- VHfSi (space group P4/nmm): DFT-r2SCAN bandwidth of hyperbolic dispersion 0.00 eV, metric chroma (C*) 2, CIE 1976 lightness (L*) 79, red–green coordinate a* -1, CIE 1976 colour parameter b* 2, lowest plasma energy Ep over electric-field directions 2.84 eV